Simulation summary

gaseous Al(O2CH)⁺, doublet, cation of: (formato)aluminium
functional: ωB97X-D3(BJ)
Hirshfeld charge on the Al atom: 0.95 e
Hirshfeld charge on the formato ligand: 0.05 e
Hirshfeld spin population on the Al atom: 0.86
Hirshfeld spin population on the formato ligand: 0.14

the gas-phase dissociative electron attachment e⁻ + IrF3(OH) → IrF3 + OH⁻
functional: ωB97M-V//ωB97X-D3(BJ)
remark: not checked against measurements
thermochemical threshold energy at 0 K: 1.43 eV

vacancy-compensated Sc-doped Hf0.5Zr0.5O2 in the antipolar Pbca structure, 6.25% Sc on cation sites, 1.56% V_O on O sites, epitaxially strained to the (001) plane of the polar phase at +2% biaxial strain, in its own lowest-energy orientation, single Hf15Zr15Sc2O63 SQS
functional: r2SCAN+rVV10
volume per cation site: 33.93 Å³
mean in-plane stress (positive if tensile): 6.9 GPa

regular network O atom close to the interface of amorphous HfO2 on amorphous InGaZn4O7, 0.1 Å into the amorphous InGaZn4O7 from interface 2, total charge +1, reaction: O-H → H on another O, sought towards the channel's middle
functional: HISS
remark: one path at one site in one model; not checked against measurements
forward barrier: 0.44 eV
reverse barrier: 0.55 eV
reaction energy (final less initial state): -0.11 eV

8-formula-unit SrTiO3 perovskite supercell with 5 Ca substituted for Sr, one quasi-random cell, stress-free, space group Pm, pseudocubic axes a ≤ b ≤ c, single domain at 0 K and fixed strain
functional: DFT (PBEsol)
remark: the same calculation in r2SCAN+rVV10 missed its lab check; the perovskite cell's tilts and polarity may come from its cation order; the cell is polar, so this may be a frozen ferroelectric's response; omits the quantum motion that keeps real SrTiO3 non-polar
mean static permittivity: 249
static permittivity along a: 460
static permittivity along b: 140
static permittivity along c: 147

NiSi (space group Pnma), Ti on Si's site
functional: DFT (r2SCAN)
remark: not checked against measurements
formation energy relative to that of Ti's most stable site (extreme Ni-rich limit, where a native defect costs no energy): 0.00 eV
formation energy relative to that of Ti's most stable site (extreme Si-rich limit, where a native defect costs no energy): 2.11 eV
formation energy relative to that of Ti's most stable site (chemical potentials midway between their two extremes): 0.01 eV

gas-phase dissociation Hdmap⁺ → CH3CH(CH2)OH + NMe2⁺, parent molecule: 1-dimethylamino-2-propanol
functional: ωB97M-V//ωB97X-D3(BJ)
remark: not checked against measurements; a ground state's spin is unsure; the ion is taken intact, though it has a lower isomer
dissociation energy at 0 K: 4.73 eV

α-alumina, Cu in an interstitial position, charge 0, spin 1/2, about C1 symmetry, nucleus: O with 3 Al at 1.80 to 1.89 Å and 1 Cu at 2.03 Å, 2.45 Å from the atom with the most spin
functional: hybrid DFT (HSE06)
remark: this charge is never the stable one
principal ¹⁷O hyperfine value (smallest in size): -177 MHz
principal ¹⁷O hyperfine value (middle in size): -177 MHz
principal ¹⁷O hyperfine value (largest in size): -233 MHz
core-polarization part of the isotropic ¹⁷O hyperfine coupling: 12.5 MHz

beta-silicon nitride (space group P6_3/m), O-for-N substitution, N site at Wyckoff 2c (3-fold axis), q = -1, without phonon–carrier scattering, defect density 1e20 cm⁻³, orientational average
functional: HSE06 (partly with r2SCAN force constants) + T-matrix and Boltzmann transport
remark: the same calculation in r2SCAN missed its lab check on dopants that give free carriers; the defect's scattering is probably a little low; this method makes the pure crystal's conductivity far too high; a defect's relative effect may be much too large
reduction of the lattice thermal conductivity at 300 K: 45 %

MoO2Cl2* + Al* -> MoO2Cl* + AlCl* on Mo (111)
functional: r2SCAN+rVV10//rev-vdW-DF2
remark: the same calculation in rev-vdW-DF2 missed its lab check
activation barrier from the separately adsorbed reactants: 0.65 eV

non-crystalline Al2O3 layer over a non-crystalline SiO2 underlayer, Al atom (bonded to 4 O at 1.71 to 1.85 Å; 2.1 Å from the defect's centre; 0.5 Å into the amorphous Al2O3 from the interface) at an O vacancy (charge +2; 0.5 Å into the amorphous SiO2 from the interface) in a stack
functional: r2SCAN ΔSCF on HSE06 geometries
remark: atoms' shifts narrowly missed their lab check; one small model of the interface; the frozen core made Al's shifts 12% off in test molecules
core-level Al 2p binding-energy shift (relative to the same atom without the defect): 2.36 eV

Si–N bond cleavage by aqueous OH⁻ in the silicon nitride cluster model Si(NH2)F2-NHSiH3, with 3 extra explicit water molecules and 1 M etchant, via an associative route
functional: DLPNO-CCSD(T)/CBS//B3LYP-D4 plus ωB97M-V/SMD solvation
remark: this method missed its lab check; the change with temperature is unreliable; ωB97M-V's Si-N barriers are far below those from measured etch rates
log10 of the Eyring rate per bond in s⁻¹ (80 °C, 1 mol/L of etchant): 4.0

pristine monoclinic ZrO2(-111) slab after adding 3.0 HCl per nm² as adsorbate, removal of one surface atom as ZrCl4(g), surface area of 1.33 nm² per cell
functional: r2SCAN+rVV10
remark: not checked against measurements; an upper bound
removal energy (at the easiest site found, with any ligands taken from the surface): 6.13 eV

RuNbP (space group Pnma), r2SCAN cell and atomic positions, with c > a > b
functional: HSE06 + Boltzmann transport with a constant mean free path
remark: not checked against measurements
transverse orbital magnetoresistance Δρ/ρ (averaged over three axes, with field times mean free path at 100 T nm): 1.9 %
transverse orbital magnetoresistance Δρ/ρ (averaged over three axes, with field times mean free path at 1000 T nm): 73 %
longitudinal orbital magnetoresistance Δρ/ρ (averaged over three axes, with field times mean free path at 100 T nm): 0.56 %
longitudinal orbital magnetoresistance Δρ/ρ (averaged over three axes, with field times mean free path at 1000 T nm): 11 %

clean W(110), reacted SiCl4 (split into ClSi (on W) and 3 × Cl (on W)), θ = 0.88 nm⁻²
functional: r2SCAN on r2SCAN+rVV10 geometries
remark: other products may be lower
work function with the adsorbate: 4.71 eV

tungsten disilicide (space group I4/mmm), randomly distributed P_Si substitutional defects, Si-site fraction 18%, overall site fraction 12.2/100, no phonons, direction-averaged
functional: PBEsol + Kubo-Greenwood
remark: not checked against measurements; the extrapolation to zero broadening is over 20% unsure; the host has few or slow carriers, so it may be off severalfold
residual resistivity: 26.6 μΩ cm
residual resistivity per defect concentration: 2.2 μΩ cm per % of sites